Calculated properties

Calculations on an inhibitor layer of tris(dimethylamino)(methyl)silane (bound by SiMe(NMe2)3 → SiC7H20N3* + ½ H2) on clean Cu(111) surface (simulation cell cross-section 1.48 nm²) with r2SCAN+rVV10 (remark: this method missed its lab check on layers' densities and losses; this layer may not form) yield a reaction energy per added molecule (from 0 to 0.7 per nm²) of -0.23 eV and a reaction energy per added molecule (from 0.7 to 1.3 per nm²) of -0.26 eV.
With r2SCAN+rVV10, we obtain for an inhibitor layer of methanesulfonic acid (bound by MeSO3H + OH* → CH3SO3* + H2O) on amorphous SiO2 with 4.1 OH per nm² (1.45 nm² cell) (remark: this method missed its lab check on layers' densities and losses; one patch of a glass that a learned potential made; the slab has a lower form) a reaction energy per added molecule (from 0 to 0.7 per nm²) of -0.46 eV, a reaction energy per added molecule (from 0.7 to 1.4 per nm²) of -0.21 eV, a reaction energy per added molecule (from 1.4 to 2.1 per nm²) of -0.15 eV, a reaction energy per added molecule (from 2.1 to 2.8 per nm²) of -0.02 eV, a reaction energy per added molecule (from 2.8 to 3.4 per nm²) of -0.11 eV and a reaction energy per added molecule (from 3.4 to 4.1 per nm²) of 0.73 eV.